First-principles data

Compound; Case; Method; Remark; Energy of the molecule beside the bond before it reacts (relative to the free gas and the empty glass) [eV]
amorphous silicon oxycarbide with 9% C and no H (modelled as Si42C10O64); reaction Si-C + HBr → Si-Br + H-C of one molecule with one Si-C bond, at one 1.97 Å bond picked for a low transition state, with the attacked Si bonded to 2 O and 2 C, and the leaving C to 4 Si at angles of 84°, 104° and 129° to the bond; PBE0-D3(BJ) on r²SCAN+rVV10 geometries; "not checked against measurements; the glass is a bond-switching model"; -0.27
a-La2Si2O7; reaction Si-O + HF → Si-F + H-O of one molecule with one Si-O bond, at a representative 1.61 Å Si–O bond, attacked Si coordinated by 4 O, leaving O by 1 Si and 3 La at 94°, 96° and 145° to the bond; r²SCAN+rVV10; "not checked against measurements; a learned potential made the glass; other bonds change too; the search is unsure in glasses with a metal"; -0.64
OH-containing amorphous SiO2 (OH/Si molar ratio 1/6, cell composition Si36O75H6); reaction Si-OH + CH3OH → Si-OCH3 + H2O of one molecule with one Si-OH bond, single typical site, bond length 1.61 Å, target Si coordination: 4 O, leaving O coordination: 1 H and 1 Si, angle to the bond at O: 127°; rev-vdW-DF2 on r²SCAN+rVV10 geometries; "not checked against measurements; the glass is a bond-switching model"; -0.42
a-Hf2Si2O5N2; reaction Hf-O + H2 → Hf-H + H-O of one molecule with one Hf-O bond, one representative reaction site, r(Hf–O) = 2.33 Å, first shell of attacked Hf: 5 O + 2 N, of leaving O: 1 Si + 2 Hf, at 87° and 108° from the O–Hf bond; rev-vdW-DF2 on r²SCAN+rVV10 geometries; "not checked against measurements; a learned potential made the glass; the search is unsure in glasses with a metal"; 0.46
a-SiC:H (42 at.% H, Si40C44H60); reaction Si-H + H2S → Si-SH + H2 of one molecule with one Si-H bond, at one Si–H bond of length 1.49 Å chosen for a low saddle-point energy, with nearest neighbours 1 H and 3 C for the attacked atom and 1 Si for the leaving atom; rev-vdW-DF2 on r²SCAN+rVV10 geometries; "not checked against measurements; the glass is a bond-switching model"; 0.03
a-GeSe; reaction Ge-Ge + HCl → Ge-Cl + H-Ge of one molecule with one Ge-Ge bond, one 2.5 Å bond taken as representative, with the attacked Ge bonded to 3 Se and 1 Ge and the leaving Ge bonded to 4 Ge at angles of 82°, 107° and 112° to the bond; r²SCAN on r²SCAN+rVV10 geometries; "not checked against measurements; a learned potential made the glass"; 0.82
amorphous hydrogenated silicon-rich nitride (SiN:H) with 13 atomic percent hydrogen (simulation cell Si52N56H16); reaction Si-Si + NH3 → Si-NH2 + H-Si of one molecule with one Si-Si bond, one bond (d = 2.37 Å) picked for its low-lying product, attacked Si with 3 N and 1 Si neighbours, leaving Si with 3 N and 1 Si neighbours at 98°, 98°, 117° to the bond; rev-vdW-DF2 on r²SCAN+rVV10 geometries; "not checked against measurements; the glass is a bond-switching model; other bonds change too"; 1.38
a-Si4O5N2; reaction Si-N + HBr → Si-Br + H-N of one molecule with one Si-N bond, one representative scissile bond of 1.73 Å making angles of 107° and 129° at N, first shells: 2 O and 2 N around the attacked Si, 3 Si around the leaving N; r²SCAN+rVV10; "not checked against measurements; a learned potential made the glass"; -0.43
amorphous As2Se3; reaction As-As + HF → As-F + H-As of one molecule with one As-As bond, at one 2.52 Å bond picked as typical, with the attacked As bonded to 2 Se and 1 As, and the leaving As to 2 Se and 1 As at angles of 93° and 106° to the bond; rev-vdW-DF2 on r²SCAN+rVV10 geometries; "not checked against measurements; a learned potential made the glass"; -0.04
hydrogenated amorphous silicon carbonitride (SiCN:H) with 21% H (modelled as Si46N32C26H28); reaction Si-N + H2 → Si-H + H-N of one molecule with one Si-N bond, at one 1.74 Å bond picked as typical, with the attacked Si bonded to 2 N and 2 C, and the leaving N to 3 Si at angles of 90° and 129° to the bond; r²SCAN on r²SCAN+rVV10 geometries; "not checked against measurements; the glass is a bond-switching model; this glass's gap and easiest reactions may be those of defects"; 1.66
a-GeSe2; reaction Ge-Se + NH3 → Ge-NH2 + H-Se of one molecule with one Ge-Se bond, for one representative 2.35 Å Ge–Se bond, attacked Ge coordinated by 4 Se, leaving Se by 2 Ge, Ge–Se–Ge angle 107°; rev-vdW-DF2 on r²SCAN+rVV10 geometries; "not checked against measurements; a learned potential made the glass"; -0.08
organosilicate glass (SiCOH) with one methyl group to three Si (modelled as Si30C10O55H30); reaction Si-O + HBr → Si-Br + H-O of one molecule with one Si-O bond, at one 1.61 Å bond picked as typical, with the attacked Si bonded to 4 O, and the leaving O to 2 Si at an angle of 138° to the bond; PBE0-D3(BJ) on r²SCAN+rVV10 geometries; "not checked against measurements; the glass is a bond-switching model"; -0.48
a-Ta3N5; reaction Ta-N + H2 → Ta-H + H-N of one molecule with one Ta-N bond, one representative bond of length 2.01 Å between the attacked Ta (bound to 6 N) and the departing N (bound to 4 Ta, at 87°, 94° and 152° to the bond); r²SCAN on r²SCAN+rVV10 geometries; "not checked against measurements; a learned potential made the glass; the search is unsure in glasses with a metal"; 0.45
amorphous HfSiO4; reaction Si-O + NH3 → Si-NH2 + H-O of one molecule with one Si-O bond, at one 1.6 Å bond picked for a low transition state, with the attacked Si bonded to 4 O, and the leaving O to 2 Si at an angle of 130° to the bond; r²SCAN on r²SCAN+rVV10 geometries; "not checked against measurements; a learned potential made the glass; other bonds change too; the search is unsure in glasses with a metal"; -1.00
OSG (SiCOH) with one methyl group per Si atom (modeled as Si22C22O33H66); reaction Si-O + CH3OH → Si-OCH3 + H-O of one molecule with one Si-O bond, attack at the Si of one SiO3C1 unit, 1.63 Å bond taken as typical, leaving O shared by 2 Si with a bridging angle of 148°; r²SCAN+rVV10; "not checked against measurements; the glass is a bond-switching model"; -0.38
Si40O40N18C10H14 model of amorphous SiOCN with 11 at.% hydrogen; reaction Si-C + HCl → Si-Cl + H-C of one molecule with one Si-C bond, representative scissile bond of 1.88 Å, attacked Si center bearing 2 O and 2 C, departing C bearing 2 H and 2 Si, angled 106°, 107° and 120° from that bond; r²SCAN on r²SCAN+rVV10 geometries; "not checked against measurements; the glass is a bond-switching model"; -0.20